According to r2SCAN, Hf2SnO2 (I4/mmm) has a magnetization M of 0.00 Bohr magnetons per atom.

According to r2SCAN, the (511) surface of Cs4Al2O4(O2) (C2) has an E_surf of 0.51 J/m².

At the r2SCAN level, Cu2HgSiSe4 (Pmn21) shows a r2SCAN phonon thermal conductivity in the a direction at room temperature from Boltzmann transport theory of 1.38 W/mK, a r2SCAN lattice thermal conductivity κ_L in the b direction at room temperature from the phonon Boltzmann equation of 1.03 W/mK, a lattice contribution to the c-axis thermal conductivity at room temperature from Boltzmann transport theory at the r2SCAN level of 1.03 W/mK, a Λ at κ_cum/κ_L = 0.5 (r2SCAN phonon BTE, 300 K) of 70.8 nm, a lattice contribution to the thermal conductivity at room temperature (directional average, single isotope per element, r2SCAN + BTE) of 1.16 W/mK and a four-phonon contribution to the total scattering rate of heat-carrying phonons at room temperature (BTE, r2SCAN) of 24.2 %.

At the r2SCAN level, ilmenite-type SnTiO3 shows a magnetization M of 0.00 Bohr magnetons per atom.

According to r²SCAN+rVV10, the silver magnesium telluride Ag2MgTe2 (P-3m1) has a shear modulus of elasticity of 22 GPa and a Young's modulus (Y) of 59 GPa.

At the r2SCAN level, the manganese vanadium oxide MnVO3 (Cc) shows a magnetization M of 0.00 Bohr magnetons per atom.

At the r²SCAN, from the optical spectrum level, the copper tungsten oxide CuW2O6 (R32) shows a Drude plasma energy ħω_p of 4.03 eV.

At the r2SCAN level, the (111) surface of Bi2Ti2O7 (Cc) (remark: perhaps lowered by a distortion) shows an E_surf of 0.83 J/m².

According to HSE06, Y2O2Se (P-3m1) (temperature: 300) has a κ_ph at room temperature along the most thermally conductive direction, from the BTE at the HSE06 level of 14.75 W/mK, an isotopically pure mean κ_L at room temperature (HSE06, BTE) of 14.71 W/mK, a four-phonon scattering rate normalized to the total rate for heat-carrying phonons at room temperature (BTE at the HSE06 level) of 5.1 %, a κ-weighted median phonon MFP (HSE06, BTE, 300 K) of 36.9 nm, a κ_L along a at room temperature (HSE06, BTE) of 14.75 W/mK and a lattice thermal conductivity κ_b at room temperature from HSE06 BTE calculations of 14.75 W/mK.

According to PBEsol, the (100) surface of CaIrSi2P (I4mm) has an E_surf of 1.24 J/m².

According to r²SCAN+U, the sodium cobalt rhodium oxide NaCoRh2O5 (Cmcm) has a crystal density of 6.40 g/cc and a decomposition energy (negative if stable) of 81 meV atom⁻¹.

At the r²SCAN+rVV10 level, a (110) slab of zinc tin arsenide ZnSnAs2 (P-42c) shows an E_surf of 0.80 J/m².

According to Boltzmann equation in r²SCAN, Cs3VSe4 (Pnma) (temperature: 300) has an avg. lattice thermal conductivity (LTC) at room temperature with the r2SCAN meta-GGA of 0.21 W/mK, a lattice thermal conductivity along the least conductive direction at room temperature (BTE, r2SCAN) of 0.19 W/mK, a ratio of maximum to minimum directional lattice thermal conductivity at room temperature from the Boltzmann transport equation with the r2SCAN functional of 1.34, an average relative linewidth ⟨Γ/ω⟩ at room temperature from the r2SCAN phonon Boltzmann equation of 7.80 % and a wave-like tunneling fraction of the lattice thermal conductivity at room temperature from the Boltzmann transport equation with r2SCAN of 61.00 %.

At the r²SCAN+rVV10 level, the silver telluride AgTe3 (R-3m) shows a crystal density of 7.36 g/cc, a decomposition energy (negative if stable) of 74 meV atom⁻¹, a cohesive energy per atom of 2.63 eV per atom and a DOS at the Fermi level of 0.59 per eV per atom.

According to r2SCAN, the dysprosium bismuth oxide Dy3BiO3 (P-1) (remark: 4f moments left out) has a magnetization M of 0.00 Bohr magnetons per atom.

At the r2SCAN level, a (221) slab of hafnium indium antimonide Hf6InSb (Pm-3) shows an E_vac − E_F of 3.72 eV.